DFT (r2SCAN) gives Hg4CdO5 (C2) an ion-clamped dielectric constant (r²SCAN) of 5.75. DFT (r2SCAN) predicts that Sr2ScO3F (P4/nmm) has an ion-clamped dielectric constant (r²SCAN) of 3.35. DFT (r2SCAN) gives Mg(SO3F)2·2H2O (P21/c) an ion-clamped dielectric constant (r²SCAN) of 2.10. DFT (r2SCAN) predicts that K2P3 (Fmmm) has an ion-clamped dielectric constant (r²SCAN) of 4.59. DFT (r2SCAN) predicts that Sr4PbCeO8 (P2/m) has an ion-clamped dielectric constant (r²SCAN) of 4.17. DFT (r2SCAN) predicts that orthorhombic bismuth metasilicate (Cmc21) has an ion-clamped dielectric constant (r²SCAN) of 4.55. DFT (r2SCAN) gives RbTaF6 (Fm-3m) an ion-clamped dielectric constant (r²SCAN) of 1.66. DFT (r2SCAN) gives Rb2Al2Se3S (P1) an ion-clamped dielectric constant (r²SCAN) of 3.65. DFT (r2SCAN) gives BaCaMo2O8 (P-3m1) an ion-clamped dielectric constant (r²SCAN) of 2.81. DFT (r2SCAN) predicts that Na2PtH4 (I4/mmm) has an ion-clamped dielectric constant (r²SCAN) of 3.32. DFT (r2SCAN) gives RbSbAs (C2/m) an ion-clamped dielectric constant (r²SCAN) of 7.73. DFT (r2SCAN) gives wurtzite cadmium sulphide an ion-clamped dielectric constant (r²SCAN) of 5.38. Experimentally, it has an electronic permittivity of 5.3 (hexagonal, 298 K). DFT (r2SCAN) gives zinc indium telluride (Fd-3m) an ion-clamped dielectric constant (r²SCAN) of 11.20. DFT (r2SCAN) predicts that NaSi2BO6 (I-4) has an ion-clamped dielectric constant (r²SCAN) of 2.39. DFT (r2SCAN) predicts that CsYbCl3 (Pm-3m) has an ion-clamped dielectric constant (r²SCAN) of 3.21. DFT (r2SCAN) gives BiAlO3 (Cm) an ion-clamped dielectric constant (r²SCAN) of 5.14. DFT (r2SCAN) predicts that K2Ba(O2)2 (Ibam) has an ion-clamped dielectric constant (r²SCAN) of 2.75. DFT (r2SCAN) predicts that Cu2AlBS4 (Pmn21) has an ion-clamped dielectric constant (r²SCAN) of 6.68. DFT (r2SCAN) predicts that palladium thiophosphate (P-3m1) has an ion-clamped dielectric constant (r²SCAN) of 6.45. DFT (r2SCAN) gives TlYTe2 (R-3m) an ion-clamped dielectric constant (r²SCAN) of 8.87. DFT (r2SCAN) gives zinc silicate-II an ion-clamped dielectric constant (r²SCAN) of 3.22. DFT (r2SCAN) gives Rb2GeBr6 (P-3m1) an ion-clamped dielectric constant (r²SCAN) of 3.57. DFT (r2SCAN) gives LiHg2InTe4 (I-42m) an ion-clamped dielectric constant (r²SCAN) of 9.09. DFT (r2SCAN) predicts that defect chalcopyrite zinc gallium selenide has an ion-clamped dielectric constant (r²SCAN) of 6.71. DFT (r2SCAN) predicts that CsAlSiS4 (I-4) has an ion-clamped dielectric constant (r²SCAN) of 3.39. DFT (r2SCAN) gives Pb2MgTeO6 (Fm-3m) an ion-clamped dielectric constant (r²SCAN) of 5.12. DFT (r2SCAN) gives BaHg2F6 (P-6) an ion-clamped dielectric constant (r²SCAN) of 3.29. DFT (r2SCAN) predicts that Tl2MgO4 (Imma) has an ion-clamped dielectric constant (r²SCAN) of 6.54. DFT (r2SCAN) predicts that MgH(BH4) (P61) has an ion-clamped dielectric constant (r²SCAN) of 2.16. DFT (r2SCAN) gives RbLiGe2S5 (P2221) an ion-clamped dielectric constant (r²SCAN) of 4.68. DFT (r2SCAN) gives calcium fluoroberyllate (I41/amd) an ion-clamped dielectric constant (r²SCAN) of 2.02. DFT (r2SCAN) gives calcium zirconium borate (P63/m) an ion-clamped dielectric constant (r²SCAN) of 3.26.